Crystal, System, Theory, Remark, Activation energy from the adsorbed state [eV], Energy of the transition state with respect to the infinitely separated reactants [eV], "Reverse activation barrier E_a,r with respect to the adsorbed products [eV]"
α-cristobalite SiO2(101) surface with 4.9 single silanol groups/nm², "reaction Si-O-H* + SiMe3(NMe2) → Si-O-SiMe3* + HNMe2 (next cycle's ligand exchange; following O-H* + SiCl4 → O-SiCl3* + HCl and then O-SiCl3* + H2O → O-SiCl2(OH)* + HCl and then O-SiCl2(OH)* + H2O → O-SiCl(OH)2* + HCl and then O-SiCl(OH)2* + H2O → O-Si(OH)3* + HCl; the grafted Si is bonded to one O of the surface), 1.63 nm² supercell", HSE06-D3(BJ)//r2SCAN+rVV10, r2SCAN+rVV10 missed its lab check on barriers; a barrierless path may exist, 0.79, -0.19, 1.15